fluorite-type cobalt disilicide in Fm-3m, #225
functional: revPBE
near-Fermi-level density of states (DOS, window half-width ≈ 0.4 eV): 0.363 states/eV per atom

Hf2Cd in I4/mmm, #139
functional: r²SCAN+rVV10
V/N: 21.3 Å³/atom